First-principles data

r²SCAN+U predicts that CsEuMnO₃ (space group Cmcm) has a CBM effective mass of 14.00 mₑ.

r²SCAN gives PbScPuO₆ (space group P3̄1c) a CBM effective mass of 9.10 mₑ.

r²SCAN+U gives Ba₂CrUO₆ (space group Fm3̄m) a CBM effective mass of 1.90 mₑ.

r²SCAN+rVV10 gives CsAgHBr₃ (space group C2/m) a CBM effective mass of 0.57 mₑ.

r²SCAN gives Sr₂ZnO₃ (space group Pnma) a CBM effective mass of 0.35 mₑ.

r²SCAN+U gives Lu2MnTiO6 (space group P21/c) a CBM effective mass of 4.00 mₑ.

r²SCAN gives Yb₂Ge₂O₇ (space group Fd3̄m) a CBM effective mass of 12.00 mₑ.

r²SCAN gives Zn₄Se₃S (space group R3m) a CBM effective mass of 0.16 mₑ.

r²SCAN+rVV10 gives Cs2LiAgCl4 (space group P4mm) a CBM effective mass of 0.43 mₑ.

r²SCAN+U gives K2CoCr4O14·2H2O (space group P-1) a CBM effective mass of 8.70 mₑ.

r²SCAN predicts that BaZrF₆ (space group Cmme) has a CBM effective mass of 9.90 mₑ.

r²SCAN+U+rVV10 predicts that Al₂TiBr₈ (space group C2/c) has a CBM effective mass of 34.00 mₑ.

r²SCAN gives RbLiZnSe₂ (space group I4̄m2) a CBM effective mass of 0.23 mₑ.

r²SCAN gives BaSrY₄Cu₂O₁₀ (space group Pmc2₁) a CBM effective mass of 19.00 mₑ.

r²SCAN+U+rVV10 gives Rb₃W₂Cl₉ (space group P6₃/mmc) a CBM effective mass of 4.50 mₑ.

r²SCAN+rVV10 gives KNa₄Br₅ (space group C2/m) a CBM effective mass of 0.34 mₑ.

r²SCAN predicts that HfSn(BO₃)₂ (space group R3̄) has a CBM effective mass of 1.10 mₑ.

r²SCAN gives Tm6ReO12 (space group R-3) a CBM effective mass of 4.30 mₑ.

r²SCAN+rVV10 gives C₂₀H₁₂N₂O₂ (space group P1̄) a CBM effective mass of 3.60 mₑ.

r²SCAN+rVV10 predicts that BaSrMgSb₂ (space group Cmc2₁) has a CBM effective mass of 0.31 mₑ.

r²SCAN+U gives beta-Ni2As2O7 (space group C2/m) a CBM effective mass of 0.37 mₑ.

r²SCAN predicts that Mg₃MoO₆ (space group R3̄) has a CBM effective mass of 3.40 mₑ.

r²SCAN predicts that CsInF₄·2H₂O (space group C2/c) has a CBM effective mass of 0.56 mₑ.

r²SCAN gives SrLa4Al4TiO15 (space group Cmmm) a CBM effective mass of 2.80 mₑ.